DFT results

Q: What does RPBE ΔSCF on r²SCAN+rVV10 geometries give for a surface Pt atom (bonded to H and 9 Pt; level with the adsorbate-free surface's top heavy atom; one of 5 alike) beside reacted AsH3 (split into As (on Pt) and 3 × H (on Pt)) on Pt(111) (clean surface) (adsorbed at an areal density of 0.94/nm²) (remark: its lab check passed, but had no case like this; other products may be lower)?
A: The Pt 4f7/2 core-level binding energy relative to E_F (calibrated against one experimental peak) is 70.89 eV and the platinum 4f7/2 core-electron binding energy shift (ΔCEBE) from the same level in the substrate is -0.17 eV.